Simulation summary

Crystal  Symmetry  Method  Energy of mixing from NbW3S3Se5 and NbMo3S3Se5 in the Pm structure [meV/atom]
NbMo2WS3Se5  Pm  LDA  -4.788